First-principles data

With DFT (PBEsol), we obtain for a (100) slab of AlIrO4 (space group Cmmm) (9.3 Å film) a D(E) averaged from about 0.2 eV below to about 0.2 eV above EF of 0.523 states/eV per atom.
With optB88-vdW, we obtain for Ge4Mo3Si4Ta (space group Pm) (remark: doubtful: it includes the strain energy of another functional's geometry) a ΔEf of -0.20 eV atom⁻¹.
Calculations on a (10-11) slab of A-type O3Y2 (space group P-3m1) (16.6 Å film) with HSE06 hybrid DFT yield an ionization potential (IP) of 2.51 eV.
With HSE06 hybrid DFT, we obtain for AgBaSi (space group Immm) a calculated band-gap energy of 0.00 eV.
Calculations on Si_Ga in AuCa2Ga (space group Fm-3m) (1 in 8) with HSE06 hybrid DFT yield a D(E) averaged from about 0.4 eV below to about 0.4 eV above EF of 0.485 states/eV per atom.
With DFT (PBEsol), we obtain for a neutral O vacancy (site 1 of 2) in Mg2CoWO6 (space group R3) (40-atom cell) a net spin magnetic moment per cell of 10 μ_B and a largest local spin magnetic moment μ_spin of 2.320 μ_B.
With r2SCAN meta-GGA, we obtain for Al substituting for Zn (site 3 of 3) in Ba2PdZn4Ge3 (space group C222) (1 in 12) a D(E) averaged from about 0.4 eV below to about 0.4 eV above EF of 0.273 states/eV per atom.
With optB88-vdW, we obtain for v_S^{0} in S2Se8Zr5 (space group C2/m) (30-atom cell, from the pure elements) (remark: doubtful: it includes the strain energy of another functional's geometry) a ΔEf of 3.67 eV.
With r2SCAN meta-GGA, we obtain for a (10-10) slab of PdSnZr (space group P63/mmc) (12.1 Å film) a mean nearest-neighbor separation of 2.786 Å, a z_max − z_min of the slab's atomic positions of 10.92 Å and a shortest interatomic contact of 2.612 Å.
With PET-OMAD-S (machine-learned potential), we obtain for Ga_Al (site 1 of 3) in Al5Cu (space group P4/mmm) (1 in 20) a substitution energy E_sub of 0.04 eV.
With DFT-LDA, we obtain for a (010) slab of ClHfS2Tl (space group P21/m) (12.8 Å film) a calculated smallest valence-to-conduction band gap at the same k-point of 1.217 eV.
With r2SCAN meta-GGA, we obtain for the (101) surface of Zr4GaSi (space group P4/mcc) (4.1 Å film) a mean nearest-neighbor separation of 2.771 Å, a z_max − z_min of the slab's atomic positions of 2.631 Å and a shortest interatomic contact of 2.688 Å.
Calculations on Hf_Ti in C5NbTa2Ti2 (space group R-3m) (1 in 8) with HSE06 hybrid DFT yield a D(E) averaged from about 0.4 eV below to about 0.4 eV above EF of 0.234 states/eV per atom.
Calculations on GeMnNi4Si5 (space group Cm) with r²SCAN+rVV10 (remark: doubtful: it includes the strain energy of another functional's geometry) yield a mixing enthalpy with respect to I-42m MnNi4Ge6 and I-42m MnNi4Si6 of 4.243 meV per atom.
Calculations on Pt3S4Se4Sn (space group P-3m1) with r²SCAN+D3(BJ) yield a calculated largest energy gap near the Fermi level of 0.602 eV and a calculated occupied-unoccupied gap of 0.602 eV.
With rev-vdW-DF2, we obtain for a (11-20) slab of AsAuN2Ti4 (space group P-6m2) (7.7 Å film) a calculated band-gap energy of 0.00 eV.
With r²SCAN+rVV10, we obtain for v_Se^{0} (site 1 of 6) in ReS2Se6W3 (space group Pm) (24-atom cell, from the pure elements) (remark: doubtful: the cells may differ in a second way, such as a distortion that only some of them made, so their differences needn't come from the stated change) a ΔEf of 2.99 eV.
Calculations on Sn_Zr in a sheet of Hf3Se10Zr2 (1 in 4) with HSEsol yield an EA of 5.49 eV.
With HSE06 hybrid DFT, we obtain for a (10-10) slab of CoCuRu (space group P-3m1) (4.5 Å film) a largest local spin magnetic moment μ_spin of 2.300 μ_B.
With DFT (PBEsol), we obtain for the (100) surface of La2Sc2Ge2N (space group I4/mmm) (4.4 Å film) a D(E) averaged from about 0.2 eV below to about 0.2 eV above EF of 0.961 states/eV per atom.
With GAM, we obtain for a (110) slab of Co3Ir2 (space group I4/mmm) (7.5 Å film) a magnetic moment per atom of 1.32 μ_B/atom.
Calculations on Zr2Ni3CuGa2 (space group P3m1) with HSE06 hybrid DFT (remark: doubtful: it includes the strain energy of another functional's geometry) yield a ΔEf of -0.56 eV atom⁻¹.
With MS2, we obtain for O8SSeTe2 (space group Cm) a me* of 0.62 m_e.
Calculations on As2In4PSb (space group P-4m2) with MS-B86bl yield a calculated occupied-unoccupied gap of 0.000 eV.